GGA-PBE predicts that β-NaFeO2-type zinc germanium nitride (+1.5% biaxial strain parallel to (001)) has an orientationally averaged effective hole mass (harmonic average) of 0.423 m0. GGA-PBEsol gives GeSi2O6 (C2, monoclinic) (fixed ZrSi2O6 cell) (remark: doubtful) an orientationally averaged effective hole mass (harmonic average) of 3.211 m0. GLLB-SC gives cubic BaSnO3 (Pm-3m) (-1.5% uniaxial strain along [001], other dimensions held) (remark: doubtful) an orientationally averaged effective hole mass (harmonic average) of 1.269 m0. GGA-PBE gives the lanthanum scandium copper oxide LaScCu2O4 (C2/m, monoclinic) (fixed LaYCu2O4 cell) an orientationally averaged effective hole mass (harmonic average) of 2.794 m0. GGA-PBEsol gives ordered AlAs0.75Sb0.25 (Cm, monoclinic) (+3% biaxial strain parallel to (010)) an orientationally averaged effective hole mass (harmonic average) of 0.190 m0, an elastic strain energy of 17.98 meV per atom and a mean in-plane stress (negative in compression) of 3.859 GPa. GGA-PBE gives Na4PbO4 (P-1) (on the lattice of Na4SnO4) (remark: doubtful) an orientationally averaged effective hole mass (harmonic average) of 1.474 m0. DFT-LDA predicts that a freestanding sheet of ordered Sn0.5Ge0.5Se has an orientationally averaged effective hole mass (harmonic average) of 0.178 m0. r2SCAN+D3(BJ)-ATM predicts that LaYAl2O6 (P4/mmm) (remark: doubtful) has an orientationally averaged effective hole mass (harmonic average) of 0.865 m0. LAK gives InAl2P2As (P3m1, trigonal) (shear strain of +3.38% between the [1-100] and [11-20] directions) an orientationally averaged effective hole mass (harmonic average) of 0.299 m0, an elastic strain energy of 4.033 meV per atom and a shearing stress (τ) of 1.629 GPa. r²SCAN predicts that LaLuAl2O6 (I-42m) has an orientationally averaged effective hole mass (harmonic average) of 1.068 m0. rev-vdW-DF2 gives GeSc4Te7 (P-3m1) (+0.8% biaxial strain in the (0001) plane) an orientationally averaged effective hole mass (harmonic average) of 0.439 m0, an elastic strain energy of 0.821 meV per atom and a mean in-plane stress (negative in compression) of 0.607 GPa. GGA-PBE gives cubic perovskite PTO an orientationally averaged effective hole mass (harmonic average) of 0.436 m0.